The etch step (*O)3SiCl + H2O(g) → (*O)2SiCl(OH) + *OH (H2O breaking the Si-O back bond) on hydroxylated (101) face of α-cristobalite (SiO₂) bearing 4.9 Q³ silanols per nm² (1.63 nm² cell) was studied in r2SCAN+rVV10 (remark: not checked against measurements), where its adsorption energy before reaction (negative if bound) equals -0.76 eV.